{"formula": "ε-Cu3Sn", "sg": "Pmmn", "xc": "r2SCAN meta-GGA", "plasma frequency [eV]": 7.42, "√⟨v_F²⟩ [×10⁵ m/s]": 10.9, "figure of merit ρ0λ [×10⁻¹⁶ Ω m²]": 9.94, "ωp,min [eV]": 7.20, "largest principal value of ωp [eV]": 7.66, "resistivity scaling figure of merit ρλ for the best axis [×10⁻¹⁶ Ω m²]": 9.50}
{"formula": "Sr₃Au₂Sn", "sg": "#123", "xc": "r2SCAN meta-GGA", "plasma frequency [eV]": 5.02, "√⟨v_F²⟩ [×10⁵ m/s]": 7.38, "figure of merit ρ0λ [×10⁻¹⁶ Ω m²]": 15.3, "ωp,min [eV]": 3.76, "largest principal value of ωp [eV]": 5.54, "resistivity scaling figure of merit ρλ for the best axis [×10⁻¹⁶ Ω m²]": 12.3}
{"formula": "ordered LaMg₀.₅Zn₂.₅", "sg": "#63", "xc": "r2SCAN meta-GGA", "plasma frequency [eV]": 2.70, "√⟨v_F²⟩ [×10⁵ m/s]": 3.10, "figure of merit ρ0λ [×10⁻¹⁶ Ω m²]": 22.4, "ωp,min [eV]": 1.97, "largest principal value of ωp [eV]": 3.09, "resistivity scaling figure of merit ρλ for the best axis [×10⁻¹⁶ Ω m²]": 17.9}
{"formula": "CaY₂Au", "sg": "#63", "xc": "r2SCAN meta-GGA", "plasma frequency [eV]": 1.94, "√⟨v_F²⟩ [×10⁵ m/s]": 2.37, "figure of merit ρ0λ [×10⁻¹⁶ Ω m²]": 36.1, "ωp,min [eV]": 1.63, "largest principal value of ωp [eV]": 2.32, "resistivity scaling figure of merit ρλ for the best axis [×10⁻¹⁶ Ω m²]": 29.3}
{"formula": "Ir5Zn2GaB2", "sg": "P4/mbm", "xc": "r2SCAN meta-GGA", "plasma frequency [eV]": 4.46, "√⟨v_F²⟩ [×10⁵ m/s]": 6.28, "figure of merit ρ0λ [×10⁻¹⁶ Ω m²]": 17.2, "ωp,min [eV]": 3.54, "largest principal value of ωp [eV]": 5.88, "resistivity scaling figure of merit ρλ for the best axis [×10⁻¹⁶ Ω m²]": 10.3}
{"formula": "V₄SiC₂", "sg": "#63", "xc": "r2SCAN meta-GGA", "plasma frequency [eV]": 2.57, "√⟨v_F²⟩ [×10⁵ m/s]": 2.27, "figure of merit ρ0λ [×10⁻¹⁶ Ω m²]": 18.2, "ωp,min [eV]": 2.47, "largest principal value of ωp [eV]": 2.69, "resistivity scaling figure of merit ρλ for the best axis [×10⁻¹⁶ Ω m²]": 16.4}
{"formula": "MnRuAl12", "sg": "Amm2", "xc": "r2SCAN meta-GGA", "plasma frequency [eV]": 2.68, "√⟨v_F²⟩ [×10⁵ m/s]": 4.23, "figure of merit ρ0λ [×10⁻¹⁶ Ω m²]": 31.4, "ωp,min [eV]": 2.01, "largest principal value of ωp [eV]": 3.29, "resistivity scaling figure of merit ρλ for the best axis [×10⁻¹⁶ Ω m²]": 23.2}
{"formula": "Y₄Ru₇Ge₆", "sg": "#229", "xc": "r2SCAN meta-GGA", "plasma frequency [eV]": 2.34, "√⟨v_F²⟩ [×10⁵ m/s]": 2.44, "figure of merit ρ0λ [×10⁻¹⁶ Ω m²]": 24.8}
{"formula": "CoGe", "sg": "C2/m", "xc": "r2SCAN meta-GGA", "plasma frequency [eV]": 2.53, "√⟨v_F²⟩ [×10⁵ m/s]": 2.10, "figure of merit ρ0λ [×10⁻¹⁶ Ω m²]": 21.2, "ωp,min [eV]": 1.69, "largest principal value of ωp [eV]": 2.89, "resistivity scaling figure of merit ρλ for the best axis [×10⁻¹⁶ Ω m²]": 15.9}
{"formula": "ordered Hf₀.₅Zr₀.₅B₂", "sg": "#191", "xc": "r2SCAN meta-GGA", "plasma frequency [eV]": 4.63, "√⟨v_F²⟩ [×10⁵ m/s]": 9.83, "figure of merit ρ0λ [×10⁻¹⁶ Ω m²]": 23.1, "ωp,min [eV]": 4.32, "largest principal value of ωp [eV]": 4.77, "resistivity scaling figure of merit ρλ for the best axis [×10⁻¹⁶ Ω m²]": 21.6}
{"formula": "Fe₅Rh₄Pd", "sg": "#123", "xc": "r2SCAN meta-GGA", "plasma frequency [eV]": 5.10, "√⟨v_F²⟩ [×10⁵ m/s]": 3.89, "figure of merit ρ0λ [×10⁻¹⁶ Ω m²]": 11.7, "ωp,min [eV]": 4.86, "largest principal value of ωp [eV]": 5.21, "resistivity scaling figure of merit ρλ for the best axis [×10⁻¹⁶ Ω m²]": 10.2}
{"formula": "Y2ZrIr3", "sg": "P-3m1", "xc": "r2SCAN meta-GGA", "plasma frequency [eV]": 5.08, "√⟨v_F²⟩ [×10⁵ m/s]": 5.89, "figure of merit ρ0λ [×10⁻¹⁶ Ω m²]": 12.0, "ωp,min [eV]": 5.02, "largest principal value of ωp [eV]": 5.11, "resistivity scaling figure of merit ρλ for the best axis [×10⁻¹⁶ Ω m²]": 11.8}